Ag2InSn [Cmmm], +2% biaxial strain in the (010) plane by DFT-r2SCAN => a-axis lattice constant 6.304 Å, unit-cell parameter b 8.502 Å, c-axis length 3.218 Å, calculated density 8.651 g/cm3, avg. NN distance r_NN 3.097 Å, shortest Sn–neighbor distance in the first coordination shell 3.097 Å